formula & symmetry & system & theory & remark & result \\
\hline
MnZnF$_{4}$ & Pnc2, #30 & neutral Mn$_{\mathrm{i}}$ defect, 24-atom cell & r2SCAN+rVV10 & not the ground state & total magnetic moment per cell 25 μ_B; largest local spin magnetic moment μ$_{spin}$ 4.410 μ_B \\
Mg3V2O8 & Cmce & Pt substituting for V, 1 in 4 & AM05+U & - & total magnetic moment per cell 1 μ_B; largest local spin magnetic moment μ$_{spin}$ 0.417 μ_B \\
magnesium metasilicate post-perovskite & - & Co$_{\mathrm{Mg}}$ defect, 1 in 6 & mTASK & - & total magnetic moment per cell 3.001 μ_B; largest local spin magnetic moment μ$_{spin}$ 2.754 μ_B \\
CdIn2O4 & I41/amd & C substituting for O, 1 in 16 & TASK & - & total magnetic moment per cell 2 μ_B; largest local spin magnetic moment μ$_{spin}$ 0.802 μ_B \\
C40 chromium disilicide & - & Cl$_{\mathrm{Si}}$ defect, 1 in 18 & r2SCAN+rVV10 & - & total magnetic moment per cell 0.999 μ_B; largest local spin magnetic moment μ$_{spin}$ 0.985 μ_B \\
Co$_{3}$Ga & Fm$\bar{3}$m, #225 & Ir$_{\mathrm{Co}}$ defect (next to 8 Co), 1 in 24 & DFT (PBEsol) & doubtful & total magnetic moment per cell 31.86 μ_B \\
orthorhombic-II hafnia & - & Na$_{\mathrm{Hf}}$ defect, 1 in 8 & PBEsol+SOC & - & total magnetic moment per cell 2.989 μ_B; largest local spin magnetic moment μ$_{spin}$ 0.507 μ_B; maximum on-site orbital magnetic moment (absolute value) 0.009 μ_B \\
stannite copper cadmium tin selenide & I$\bar{4}$2m, #121 & Mn$_{\mathrm{Sn}}$ defect, 1 in 4 & r2SCAN meta-GGA & doubtful: the moment doesn't fit the electron count, so bands are partly filled on this k-mesh & total magnetic moment per cell 3.147 μ_B; largest local spin magnetic moment μ$_{spin}$ 4.101 μ_B \\
Mg$_{3}$ZnO$_{4}$ & Cm, #8 & Li$_{\mathrm{Mg}}$ defect (site 1 of 3), 1 in 12 & MS0 & - & total magnetic moment per cell 0.999 μ_B; largest local spin magnetic moment μ$_{spin}$ 0.171 μ_B \\
InAl$_{7}$P$_{6}$As$_{2}$ & Cm, #8 & S$_{\mathrm{As}}$ defect (site 1 of 2), 1 in 4 & HSE06 hybrid DFT & doubtful & total magnetic moment per cell 0.000 μ_B; largest local spin magnetic moment μ$_{spin}$ 0.000 μ_B \\
Ba$_{4}$Sr$_{2}$O$_{5}$N & C2, #5 & close pair & B3LYP & - & total magnetic moment per cell 2 μ_B; largest local spin magnetic moment μ$_{spin}$ 0.937 μ_B \\
Mg$_{3}$CdSn$_{2}$O$_{8}$ & C2/m, #12 & In$_{\mathrm{Sn}}$ defect, 1 in 4 & HLE17 & - & total magnetic moment per cell 0.995 μ_B; largest local spin magnetic moment μ$_{spin}$ 0.218 μ_B \\